Simulation summary

We ran DFT-r2SCAN on YO (No. 164) and found that its calculated E<sub>g</sub> (direct) is 0.99 eV and its calculated electronic band gap E<sub>g</sub> with SOC included is 0.82 eV.
When LiGaSe2 (Pna21) is measured, the band gap is 3.57 eV. When β-NaFeO2-type LiGaSe<sub>2</sub> is calculated with DFT-HSE06, the calculated E<sub>g</sub> (direct) is 3.26 eV.
When Li3CuO2 (I-42d) is calculated with DFT-HSE06, the calculated E<sub>g</sub> (direct) is 2.53 eV.
When CuInW<sub>2</sub>O<sub>8</sub> (No. 15) is calculated with DFT-HSE06, the calculated E<sub>g</sub> (direct) is 2.17 eV, the calculated electronic band gap E<sub>g</sub> with SOC included is 2.10 eV, the density is 7.88 g cm⁻³ and the E<sub>hull</sub> (compound itself excluded from the hull) is 34 meV atom⁻¹.
In the lab, CdSiP2 (I-42d) shows a band gap of 2.1 eV (single crystal). In the lab, CdSiP2 (chalcopyrite, I-42d) shows a smallest direct gap of 2.75 eV (300 K, A, B, C transitions unresolved, electroreflectance). We ran DFT-HSE06 on CdSiP2 (Pca21) and found that its calculated E<sub>g</sub> (direct) is 2.21 eV and its calculated electronic band gap E<sub>g</sub> with SOC included is 2.20 eV.
When I6ThTl2 (C2/c, monoclinic) is calculated with DFT-HSE06, the calculated E<sub>g</sub> (direct) is 2.93 eV and the calculated electronic band gap E<sub>g</sub> with SOC included is 2.69 eV.
When SrPbSi5N8 (Pmn21) is calculated with DFT-HSE06, the calculated E<sub>g</sub> (direct) is 4.01 eV and the density is 4.96 g cm⁻³.
When ordered Mg<sub>1.5</sub>Hg<sub>0.5</sub>SCl<sub>2</sub> (No. 12) is calculated with DFT-HSE06, the calculated E<sub>g</sub> (direct) is 4.63 eV, the density is 3.04 g cm⁻³ and the E<sub>hull</sub> (compound itself excluded from the hull) is 0 meV atom⁻¹.
When Ba<sub>5</sub>Ru<sub>2</sub>O<sub>9</sub>I<sub>2</sub> (No. 160) is calculated with DFT-HSE06, the calculated E<sub>g</sub> (direct) is 2.83 eV.
We ran DFT-r2SCAN on AlSn<sub>3</sub>SbI<sub>8</sub>Cl<sub>4</sub> (No. 147) and found that its calculated E<sub>g</sub> (direct) is 2.20 eV and its calculated electronic band gap E<sub>g</sub> with SOC included is 1.97 eV.
We ran DFT-HSE06 on TlYTeSe (No. 11) and found that its calculated E<sub>g</sub> (direct) is 1.93 eV and its calculated electronic band gap E<sub>g</sub> with SOC included is 1.65 eV.
We ran DFT-HSE06 on Na<sub>2</sub>NbSbO<sub>6</sub> (No. 146) and found that its calculated E<sub>g</sub> (direct) is 4.52 eV.
When SrBi2Ta2O9 (Cmc21) is measured, the band gap is 3.94 eV (photoconductivity). We ran DFT-HSE06 on Aurivillius-phase SrBi2Ta2O9 (Cmc21) and found that its calculated E<sub>g</sub> (direct) is 3.78 eV and its calculated electronic band gap E<sub>g</sub> with SOC included is 3.77 eV.
When ordered CuIn<sub>0.5</sub>Al<sub>0.5</sub>Se<sub>1.5</sub>S<sub>0.5</sub> (No. 1) is calculated with DFT-HSE06, the calculated E<sub>g</sub> (direct) is 1.63 eV.
We ran DFT-HSE06 on ordered Mg<sub>0.25</sub>Hg<sub>0.5</sub>Cd<sub>0.25</sub>Se (No. 121) and found that its calculated E<sub>g</sub> (direct) is 1.13 eV.
When GaCH<sub>3</sub>Te (No. 156) is calculated with DFT-HSE06, the calculated E<sub>g</sub> (direct) is 3.02 eV.